DFT results

- SrB2MnO6 (R-3), neutral Mn-on-Sr antisite defect, calculated in a cell of 40 atoms: MS1 net spin moment of the cell 17 μB, largest spin moment on one atom 4.639 μB
- Li7AuN2 (Cmmm), neutral vacant Li site (12-fold site), calculated in a cell of 40 atoms: r2SCAN net spin moment of the cell 1 μB, largest spin moment on one atom 0.424 μB
- KAcSeTe (R3m), neutral Te vacancy, 28-atom cell: r2SCAN net spin moment of the cell 0.004 μB, largest spin moment on one atom 0.000 μB
- fluorite PuO2, substitutional F impurity at the O site, site fraction 1/16: r2SCAN net spin moment of the cell 33 μB, largest spin moment on one atom 4.290 μB
- C-type Y2O3, substitutional Au impurity at the Y site (site 1 of 2), site fraction 1/16: PBEsol net spin moment of the cell 2 μB, largest spin moment on one atom 0.790 μB
- RbLiSiF6 (P312), neutral F interstitial, 27-atom cell: r²SCAN+D4 net spin moment of the cell 1 μB, largest spin moment on one atom 0.866 μB
- Ba4AsSe2Cl (P2/m), substitutional Si impurity at the As site, site fraction 1/4: mBEEF net spin moment of the cell 1 μB, largest spin moment on one atom 0.200 μB
- LN-type ZnTiO3, substitutional Ta impurity at the Zn site, site fraction 1/8: PBEsol net spin moment of the cell 3.001 μB, largest spin moment on one atom 0.378 μB
- Hf3PtSe8 (C2/m), neutral vacant Se site (site 3 of 4), calculated in a cell of 36 atoms: SOGGA (remark: doubtful) net spin moment of the cell 0.194 μB, largest spin moment on one atom 0.049 μB
- Al3BN2P2 (P-4m2), neutral vacant N site, calculated in a cell of 64 atoms: AM05 net spin moment of the cell 0.962 μB, largest spin moment on one atom 0.158 μB
- tetragonal SrTiO3, substitutional Br impurity at the O site (6-fold site), site fraction 1/24: r2SCAN (remark: doubtful) net spin moment of the cell 0.261 μB, largest spin moment on one atom 0.035 μB
- TcCl3 (R-3m), substitutional Fe impurity at the Tc site, site fraction 1/6: rVV10 net spin moment of the cell 1 μB, largest spin moment on one atom 0.785 μB
- GdH2O2Cl (P21/m), neutral vacant Gd site, calculated in a cell of 24 atoms: PBEsol+SOC (remark: doubtful) net spin moment of the cell 21.86 μB, largest spin moment on one atom 6.754 μB, largest orbital moment on one atom, in size 0.016 μB
- antifluorite Mg2C, substitutional Pd impurity at the Mg site, 3.85% Pd substitution: PBEsol+SOC (remark: doubtful: the moment doesn't fit the electron count, so bands are partly filled on this k-mesh) net spin moment of the cell 1.322 μB, largest spin moment on one atom 0.239 μB, largest orbital moment on one atom, in size 0.055 μB
- alpha-WO3 (P4/nmm), substitutional Li impurity at the W site, site fraction 1/8: LAK net spin moment of the cell 1 μB, largest spin moment on one atom 1.389 μB
- CdAl4P4Se (R3m), neutral vacant P site (site 2 of 4), calculated in a cell of 40 atoms: PBEsol (remark: doubtful: the moment doesn't fit the electron count, so bands are partly filled on this k-mesh) net spin moment of the cell 0.556 μB, largest spin moment on one atom 0.045 μB